| Crystal | Symmetry | Functional | Average volume per atom [Å³/atom] |
|---|---|---|---|
| TiAuAl | P63/mmc | MS-PBEl | 16.2 |
| HfNi2Al5 | I4/mmm | r2SCAN+rVV10 | 14.2 |